First-principles data

| crystal | symmetry | method | remark | energy of mixing from NaS and LiS in the P-62m structure [meV/atom] |
|---|---|---|---|---|
| NaLi5S6 | #38 | PBEsol | doubtful: the cell and its end members may not have kept one structure | 18.74 |
| NaLi2S3 | #38 | PET-OMat-S (machine-learned potential) | doubtful: the cell and its end members may not have kept one structure | 34.95 |